Simulation summary

Calculations on neutral Va(Cu) in Ag6Cu intermetallic (space group I4/mmm) (35-atom cell, Cu-rich growth conditions) with DFT (PBEsol) yield a formation energy of 0.61 eV.
With DFT (r2SCAN), we obtain for a neutral Li interstitial in RbLiTeCl6 (space group P312) (27-atom cell, from the pure elements) a formation energy of -1.40 eV.